formula	system	functional	remark	result
otherwise clean InAs(110)	reaction AsH2* → AsH* + H* (decomposition of an adsorbed fragment; the group's H moves to a surface As atom that is three or more bonds from its site) at two bonded surface atoms (In-AsH2 and As-H), 1.57 nm² cell	HSE06-D3(BJ)//r2SCAN+rVV10	not checked against measurements; the surface rearranged as it relaxed	reaction energy 0.89 eV; ΔE_rxn, product at the best site found 1.47 eV
SiHCl3(ads) → SiHCl2(ads) + Cl(ads) on Si-terminated TaSi2(10-12), CH3-precovered at 7.9 nm⁻²	slab area 1.53 × 10⁻¹⁴ cm² per cell	r2SCAN+rVV10//rev-vdW-DF2	not checked against measurements; the surface itself rearranges; the layer rearranges into a higher form than its reference, and a lower one may exist; an adsorbed state may be short-lived; the layer has a lower arrangement that the search missed	surface reaction energy ΔE, each adsorbate in its own cell -0.34 eV
Ta3N5 with an amorphous structure	reaction Ta-N + CH3OH → Ta-OCH3 + H-N of one molecule with one Ta-N bond, attack at the Ta of one TaN5 unit, on a typical 2.09 Å bond whose leaving N is shared by 4 Ta at 97°, 99° and 148° to it	r2SCAN+rVV10	this method missed its lab check on reaction energies; a learned potential made the glass; other bonds change too; the search is unsure in glasses with a metal; the molecule splits at another bond first; the attacked bond doesn't fully break	energy of the product minus that of the free molecule plus the empty glass 2.49 eV
step in which adsorbed Al(C2H5)3Cl and adsorbed NiCl react to give adsorbed Al(C2H5)2Cl and adsorbed Ni(C2H5)Cl on Al-terminated Ni2Al3(10-11)	-	rev-vdW-DF2	this method puts whole depositions too far uphill	surface reaction energy ΔE, each adsorbate in its own cell -0.37 eV
reaction Hf(N(CH3)2)3Cp(NH)* + H* → Hf(N(CH3)2)2Cp(NH)* + HN(CH3)2* on Hf/N-terminated HfN(100)	-	optB88-vdW//rev-vdW-DF2	this method puts whole depositions too far uphill	surface reaction energy ΔE, each adsorbate in its own cell 0.25 eV
the reaction cyclo[CH(SiI3)CHCHCHCH]* → cyclo[CH(SiI2)CHCHCHCH]* + I* on Si-terminated ZrSi2(021) (axes c < a < b)	-	rev-vdW-DF2	not checked against measurements	surface reaction energy ΔE, each adsorbate in its own cell -1.10 eV
CH2C(O)CHCCCH* dissociation into CH2C(O)CHCC* and CH* on Rh(100)	-	RPBE//rev-vdW-DF2	not checked against measurements	surface reaction energy ΔE, each adsorbate in its own cell -0.62 eV
reaction AlCpI2* → AlCpI* + I* on Al-terminated NiAl(100)	-	optB88-vdW//rev-vdW-DF2	this method puts whole depositions too far uphill; an adsorbate's ring lies on the surface, and has nearly left its metal	surface reaction energy ΔE, each adsorbate in its own cell -0.36 eV
Ti(CH2)Cl3(ads) → TiCl3(ads) + CH2(ads) on mixed-terminated (Si/Ti) Ti5Si3(0001)	-	r2SCAN+rVV10//rev-vdW-DF2	this method puts whole depositions too far uphill; run without spin, with rev-vdW-DF2's change with spin added; the program warned about an electronic state	surface reaction energy ΔE, each adsorbate in its own cell -1.39 eV
CH3C(C)CH3(a) → CH3C(C)CH2(a) + H(a) on RuAl(110)-Al/Ru	-	optB88-vdW//rev-vdW-DF2	not checked against measurements	surface reaction energy ΔE, each adsorbate in its own cell -0.20 eV
bare IrO2(110) surface	etch step SF6(g) → 3 F (each on 1 Ir) + SF3 (on 1 O) (SF6 breaking its S-F bond), periodic surface cell, 1.20 nm² in area	r2SCAN+rVV10	not checked against measurements; a structure isn't fully relaxed	product energy with respect to the separated reactants -4.23 eV
bond scission of adsorbed Zn(C2H5)F that gives Zn(C2H5)* and F* on platinum (111)	-	optB88-vdW//rev-vdW-DF2	this method puts whole depositions too far uphill	surface reaction energy ΔE, each adsorbate in its own cell 0.36 eV
decomposition of adsorbed SiH3CH3 to adsorbed CH3 and SiH3 over Ni/Si-terminated NiSi(111) with 2.6 preadsorbed silicon atoms per square nanometer	slab area 1.16 × 10⁻¹⁴ cm² per cell	rev-vdW-DF2	not checked against measurements	surface reaction energy ΔE, each adsorbate in its own cell -0.78 eV
otherwise H-covered Ge(001)-2×1	reaction Ga(CH3)2* + H* → GaCH3* + CH4(g) (elimination from an adsorbed fragment; the group's CH3 leaves with the other site's H) at the two atoms of one dimer (Ge-Ga(CH3)2 and Ge-H), 2.56 nm² cell	rev-vdW-DF2//r2SCAN+rVV10	not checked against measurements	overall reaction energy, products separated 0.44 eV; ΔE_rxn (adsorbed products, before desorption) 0.32 eV; E_des (product) 0.12 eV
ScF3(100) at its fivefold site	ligand transfer F* + HCOOH → HCOO* + HF, which hands HCOO to a top Sc atom (originally bonded to 5 F), periodic surface cell, 1.62 nm² in area	RPBE//r2SCAN+rVV10	not checked against measurements; the product has a lower form	reaction energy ΔE = E(separated products) − E(separated reactants) 0.38 eV; reaction energy of the product desorption step 0.79 eV
amorphous ZnSnO3	reaction Sn-O + NH3 → Sn-NH2 + H-O of one molecule with one Sn-O bond, mean over 3 typical bonds	PBE0-D3(BJ) on r2SCAN+rVV10 geometries	the same calculation in r2SCAN+rVV10 missed its lab check on reaction energies; a learned potential made the glass; the search is unsure in glasses with a metal; at some sites the attacked bond doesn't fully break; at some sites the energy may include a settling of the glass; at some sites it includes a lasting rearrangement of the glass	energy of the product minus that of the free molecule plus the empty glass 1.53 eV
the reaction (Cp)* → cyclo[CCHCHCHCH]* + H* on Mo/Si-terminated tetragonal MoSi2(110)	-	r2SCAN+rVV10//rev-vdW-DF2	not checked against measurements	surface reaction energy ΔE, each adsorbate in its own cell -0.01 eV
Si(110) with a full layer of H, one on each top Si atom	etch step (*Si)(*SiH)2Si(OH) + OH(g) → Si-O-Si, with the radical bridging the two atoms whose bond has parted (OH• breaking the Si-Si chain bond), periodic surface cell, 1.25 nm² in area	HSE06-D3(BJ)//r2SCAN+rVV10 with a CCSD(T) cluster correction	not checked against measurements	product energy with respect to the separated reactants -1.90 eV
β-Si3N4(0001) with 6.0 NH2 and 6.0 NH per nm²	etch step (*N)2SiF2 + HCl(g) + H2O(g) → (*N)SiClF2 + *NH + H2O(g) (HCl breaking the Si-N back bond, with H2O as the proton's relay; once the site has reacted with 1 HF; the site also has a dative bond to *NH2), 1.50 nm² cell	r2SCAN+rVV10	not checked against measurements; other bonds change too	overall reaction energy at the best site identified (reactants and products both separated) -1.04 eV
the reaction Si3H8* → SiH3SiHSiH3* + H* on Co/Si-terminated CoSi(100) precovered with 3.4 CO per nm²	1.17 nm² cell	optB88-vdW//rev-vdW-DF2	not checked against measurements; it may split as it lands; an adsorbate has partly split	surface reaction energy ΔE, each adsorbate in its own cell -0.86 eV
InN(000-1) with co-adsorbed H on surrounding sites	reaction C2H5* + H* → C2H6(g) (recombinative desorption) at two neighbouring top atoms (N-C2H5 and N-H), three out of four top-layer atoms carry H, 1.30 nm² simulation cell	rev-vdW-DF2//r2SCAN+rVV10	not checked against measurements	overall reaction energy, products separated 3.85 eV
HCOOH* → HCO* + OH* on C2H5/Ru(0001) (C2H5 precoverage = 4.9 nm⁻²)	slab area 1.02 × 10⁻¹⁴ cm² per cell	optB88-vdW//rev-vdW-DF2	not checked against measurements; the layer has a lower arrangement that the search missed; the search may have missed a lower arrangement of the layer	surface reaction energy ΔE, each adsorbate in its own cell -0.35 eV
adsorbate-free hexagonal La2O3(0001)	etch step HCl(g) → Cl (on 2 La) + H (on 1 O), with the surface's La-O formed (HCl splitting its H-Cl bond, starting over La and O), simulation box with 1.20 nm² in-plane area	rev-vdW-DF2//r2SCAN+rVV10	not checked against measurements	energy of reaction (infinitely separated reactants to product) -1.70 eV
dissociation of IrO(hfac)* into IrO* and hfac* on Ir(100)	hfac: hexafluoroacetylacetonate	optB88-vdW//rev-vdW-DF2	this method puts whole depositions too far uphill	surface reaction energy ΔE, each adsorbate in its own cell -1.08 eV